DFT results

## F-43m GaSb(110) on P42/nmc HfO2(100), fit 3
r2SCAN+rVV10 results
work of separation: 0.602 J m-2
minimum distance across the interface d_min: 1.82 Å
interface dipole Δ: 1.21 eV

## rhombohedral Al2O3 (0001)/rhombohedral AlF3 (0001) interface, lattice match 2
r2SCAN+rVV10 results
work of separation: 2.28 J m-2
minimum distance across the interface d_min: 1.83 Å
interface dipole Δ: -2.38 eV

## C2/c LiTa3O8(110) on Pm-3m BaSnO3(110)
r2SCAN+rVV10 results
work of separation: 1.77 J m-2
minimum distance across the interface d_min: 1.87 Å
interface dipole Δ: 1.93 eV

## tetragonal TiAl3 (101)/monoclinic Y2SiO5 (11-1) interface
r2SCAN+rVV10 results
remark: this method failed a lab check: work of separation
work of separation: 1.45 J m-2

## I4/mmm In(110) on Fd-3m ZrMo2(100)
r2SCAN+rVV10 results
work of separation: 3.36 J m-2
minimum distance across the interface d_min: 2.83 Å
contact potential: 0.155 eV

## cubic NiAl (110)/cubic Pd16S7 (110) interface
r2SCAN+rVV10 results
work of separation: 3.07 J m-2
minimum distance across the interface d_min: 2.21 Å
contact potential: -0.0150 eV

## orthorhombic Sr3As4 (010)/tetragonal Ga2AsP (100) [zincblende (110)] interface
r2SCAN+rVV10 results
work of separation: 0.980 J m-2
minimum distance across the interface d_min: 2.49 Å
interface dipole Δ: -1.30 eV

## Pm-3m ScAl3(100) on Pm-3m NbO(100)
r2SCAN+rVV10 results
work of separation: 3.75 J m-2
minimum distance across the interface d_min: 2.56 Å
contact potential: 1.15 eV

## R-3m CuInO2(01-12) on I41/a NbO2(100)
r2SCAN+rVV10 results
work of separation: 0.965 J m-2
minimum distance across the interface d_min: 1.95 Å
interface dipole Δ: 0.327 eV

## Pbam Bi2Al4O9(100) on I-42d ZnSnAs2(110)
r2SCAN+rVV10 results
work of separation: 0.647 J m-2
minimum distance across the interface d_min: 1.88 Å
interface dipole Δ: -1.80 eV

## hexagonal Mg (0001)/cubic Co2MnSn (111) interface
r2SCAN+rVV10 results
work of separation: 2.92 J m-2
minimum distance across the interface d_min: 2.45 Å
contact potential: -0.216 eV

## Pm-3m HoMg(100) on Cmcm Ta3N5(110)
r2SCAN+rVV10 results
remark: this method failed a lab check: work of separation
work of separation: 2.93 J m-2

## orthorhombic Ca3GeO (110)/orthorhombic SrZnO2 (100) interface
r2SCAN+rVV10 results
work of separation: 1.83 J m-2
minimum distance across the interface d_min: 1.95 Å
interface dipole Δ: 2.03 eV

## tetragonal SrHCl (001)/hexagonal WSe2 (0001) interface
r2SCAN+rVV10 results
work of separation: 0.243 J m-2
minimum distance across the interface d_min: 3.55 Å
interface dipole Δ: 0.0541 eV

## cubic ZnTe (100)/trigonal BaZnO2 (01-12) interface
r2SCAN+rVV10 results
work of separation: 1.10 J m-2
minimum distance across the interface d_min: 1.88 Å
interface dipole Δ: 1.38 eV

## cubic Pd (110)/tetragonal InGaP2 (112) [zincblende (110)] interface, lattice match 4
r2SCAN+rVV10 results
remark: this method failed a lab check: work of separation
work of separation: 3.12 J m-2